Simulation summary

[PBEsol on HSE06 geometries] monoclinic ZrO2 (P21/c), Ga on Zr's site next to Nb on Zr's site, charge -1, spin 1/2, about C1 symmetry, nucleus: Zr with 7 O at 2.06 to 2.27 Å, 3.43 Å from the atom with the most spin (remark: not checked against measurements): ⁹¹Zr quadrupole coupling constant CQ = -22.5 MHz